Calculated properties

According to PET-OMAD-S (machine-learned potential), ScInN2 in P3m1 has a G_VRH of 46.85 GPa, an aggregate Young's modulus Y (VRH) of 126.4 GPa, a C11 of 219.1 GPa, a C12 of 120.9 GPa, a C13 of 101.5 GPa and a C33 of 180.6 GPa.
According to PBE, TiMo3Fe8 in #156 (remark: doubtful: it includes the strain energy of another functional's geometry) has an E_f of 0.00 eV/atom.
At the PBE level, TaNbAsP (010) in #44 (10.3 Å film) shows an E_vac − EF of 4.60 eV.
According to PBEsol, rutile (TiO2) (remark: doubtful: it includes the strain energy of another functional's geometry) has an E_f of -3.08 eV/atom. Experiment gives it a formation enthalpy of -944.75 kJ/mol, or -3.2639 eV/atom (rutile, 298.15 K, oxygen combustion calorimetry).